First-principles data

We ran GGA-PBEsol on Ni3Pt2Co2 (C2/m, monoclinic) and found that its calculated energy gap is 0.0 eV.